Within r2SCAN + harmonic transition-state theory, H hopping between interstitial positions in cubic CoSi (space group P213) (no tunneling) (remark: not checked against measurements; one hop wasn't confirmed by a DFT saddle, so a barrier may be higher) is found to have a ratio of the diffusion coefficient of deuterium to that of hydrogen at 100 °C of 0.92, a ratio of the diffusion coefficient of deuterium to that of hydrogen at 400 °C of 0.81 and a ratio of the diffusion coefficient of deuterium to that of hydrogen at 800 °C of 0.75.